DFT results

[r²SCAN + SOC] Li4Ba3Sb4 (lithium barium antimonide) (space group Immm) (remark: The undoped crystal's own electrons and holes change the coefficient by 10 μV/K or more up to 10²⁰ per cm³ at 300 K, up to 10²⁰ at 600 K and up to 10²⁰ at 900 K, and the second set's often at heavier doping and lower temperature too. Those values, of which some even have their sign reversed, hang on the overlap, and on giving electrons and holes the same relaxation time. r2SCAN can close a real gap. HSE06 gives these bands a gap of 0.02 eV): intrinsic electrical conductivity in the c direction divided by the relaxation time at 300 K = 1.6 ×10¹⁸ per Ω m s, intrinsic electrical conductivity in the c direction divided by the relaxation time at 600 K = 2.6 ×10¹⁸ per Ω m s, intrinsic electrical conductivity in the c direction divided by the relaxation time at 900 K = 3.4 ×10¹⁸ per Ω m s
[HSE06 + SOC] CaYAgSe3 (calcium yttrium silver selenide) (space group P2_1/m), holes: Seebeck coefficient S at T = 300 K and doping concentration 1e+18 cm⁻³ = 519 μV/K, Seebeck coefficient S at T = 300 K and doping concentration 1e+19 cm⁻³ = 323 μV/K, Seebeck coefficient S at T = 300 K and doping concentration 1e+20 cm⁻³ = 145 μV/K, Seebeck coefficient S at T = 300 K and doping concentration 1e+21 cm⁻³ = 18 μV/K